{"compound": "ordered Cd0.25Zn0.75Te", "space_group": "Pm, monoclinic", "method": "HSEsol", "energy of formation [eV/atom]": -0.56}
{"compound": "MnLiGeF7", "space_group": "C2, monoclinic", "method": "r²SCAN+rVV10", "energy of formation [eV/atom]": -2.88}
{"compound": "BiAgCs2F6", "space_group": "Fm-3m, cubic", "method": "r2SCAN meta-GGA", "energy of formation [eV/atom]": -2.48}
{"compound": "Ti2Ag3F14", "space_group": "P1, triclinic", "method": "r²SCAN+U", "energy of formation [eV/atom]": -2.48}
{"compound": "LiYSeS", "space_group": "P212121", "method": "r2SCAN meta-GGA", "energy of formation [eV/atom]": -2.00}
{"compound": "rhenium trioxide", "space_group": "Pmmm, orthorhombic", "method": "r2SCAN meta-GGA", "energy of formation [eV/atom]": -1.73, "lab value": "ReO3 (Pm-3m): formation enthalpy -605 kJ/mol (298 K)"}
{"compound": "BaRaI3", "space_group": "Cmc21, orthorhombic", "method": "r²SCAN+rVV10", "energy of formation [eV/atom]": -1.85}
{"compound": "Fe2VB", "space_group": "Fm-3m, cubic", "method": "DFT (PBE)", "energy of formation [eV/atom]": -0.18}
{"compound": "CaCu2Sn2", "space_group": "P4/nmm", "method": "r2SCAN meta-GGA", "energy of formation [eV/atom]": -0.31}
{"compound": "AgMnSe2O6", "space_group": "P21/c, monoclinic", "method": "r2SCAN meta-GGA", "energy of formation [eV/atom]": -1.04}
{"compound": "elpasolite YKCs2F6", "method": "r²SCAN0", "energy of formation [eV/atom]": -3.66}
{"compound": "Os2LuSi2", "space_group": "I4/mmm, tetragonal", "method": "DFT (PBEsol)", "energy of formation [eV/atom]": -0.69}